DFT results

compound, symmetry, system, theory, result
Ge₂SnSiO₈, Pmmm, -, SevenNet-0 (machine-learned potential), volume 10 Å³ per atom
Sr₂TiNbO₆, Fm3̄m, +1% uniaxial strain parallel to [110], PBEsol, volume 12 Å³ per atom
YSc2Al2N5, R-3m, -, MACE-MPA-0 (machine-learned potential), shear modulus (Hill average) 123.1 GPa; Young's modulus (Hill average) 307.3 GPa; elastic constant C11 380.7 GPa; elastic constant C12 133.6 GPa; elastic constant C13 88.95 GPa; elastic constant C33 446.3 GPa
HfTiN2, P-6m2, -, PBEsol, volume 10 Å³ per atom